At the r2SCAN level, tetragonal Bi₂Pd₅Ca [I4/mmm, #139] shows a Ca-3d N(E_F) per eV per Ca atom of 0.22, a Pd-4d N(E_F) per eV per Pd atom of 0.30, a Bi-6s N(E_F) per eV per Bi atom of 0.043 and a Bi-6p N(E_F) per eV per Bi atom of 0.50.

At the r2SCAN level, TlCuAlF6 [C2] shows a local magnetic moment on Cu of 0.78 Bohr magnetons.

At the r2SCAN level, K3SrNp2O9 [P-3m1] shows a distance between the nearest neptunium and oxygen atoms of 1.96 Å, a distance between the nearest strontium and oxygen atoms of 2.43 Å and a distance between the nearest potassium and oxygen atoms of 3.02 Å.

At the r2SCAN level, monoclinic Al₂Zr₄S [C2/m, #12] shows a modulus of rigidity (G) of 56.4 GPa, an E of 146 GPa, a Poisson ratio (ν) of 0.30, a density ρ of 5.34 g/cm3, a modulus of hydrostatic compression of 119 GPa and an elastic anisotropy (universal index) of 3.0.